Computed values

AuAl in P2_1/m, #11, vacancy–C defect pair (V_Al–C_i), vacancy on the 2e Al site whose nearest neighbor is Au at 2.59 Å, cell with β = 92° by RPBE + defect scattering theory (remark: not checked against measurements; may depend on the cell's size; only metastable, as the same atoms are lower as a pair) -> average residual resistivity per at.% over crystal directions, dilute limit 38.6 μΩ cm per at.%
TiSi2 in Fddd, #70, single additional P atom, having taken the site of one Si, which it pushed off, with a the shortest axis and c the longest by LAK + defect scattering theory (remark: not checked against measurements; a host atom left its site as it relaxed; probably only metastable against splitting into two defects) -> average residual resistivity per at.% over crystal directions, dilute limit 11.1 μΩ cm per at.%
Ni2Al3 in P-3m1, #164, N at a vacancy of Ni near Ni on Al's site, replacing one 1a Al atom by PBEsol + defect scattering theory (remark: not checked against measurements) -> average residual resistivity per at.% over crystal directions, dilute limit 36.4 μΩ cm per at.%
Al3Hf in I4/mmm, interstitial C next to a vacancy of Hf, D022 structure by PBEsol + defect scattering theory (remark: not checked against measurements; probably only metastable against splitting into two defects) -> average residual resistivity per at.% over crystal directions, dilute limit 32.5 μΩ cm per at.%
Al2Ti in Cmmm, interstitial N next to a vacancy of Al, vacancy on the 4j Al site, with the a axis shorter than b by r2SCAN + defect scattering theory (remark: not checked against measurements) -> average residual resistivity per at.% over crystal directions, dilute limit 33.8 μΩ cm per at.%, Δρ_0,a/c in the dilute limit 26.4 μΩ cm per at.%, dilute-limit defect resistivity per at.% for current along b 32.7 μΩ cm per at.%, Δρ_0,c per at.% in the dilute limit 42.3 μΩ cm per at.%
Al6Re in #63, Cl substituting for Al in an off-center position, Al on Wyckoff site 8f by RPBE + defect scattering theory (remark: not checked against measurements; only the initial slope, as a whole at.% may add far less; only metastable, as the same atoms are lower as a pair) -> average residual resistivity per at.% over crystal directions, dilute limit 89.1 μΩ cm per at.%
Al3V in I4/mmm, #139, vacancy–N defect pair (Vac_V–N_i), D022 structure by r2SCAN + defect scattering theory (remark: not checked against measurements; only the initial slope, as a whole at.% may add far less) -> average residual resistivity per at.% over crystal directions, dilute limit 157 μΩ cm per at.%, Δρ_0,a/c in the dilute limit 186 μΩ cm per at.%, Δρ_0,c per at.% in the dilute limit 100 μΩ cm per at.%
NiSi2 in Fm-3m, #225, single additional Co atom, having taken the site of one Ni, which it pushed off by RPBE + defect scattering theory (remark: not checked against measurements; the real crystal may never be dilute in its defects; less reliable, as a host atom has left its site) -> residual resistivity per atomic percent in the dilute limit 10.8 μΩ cm per at.%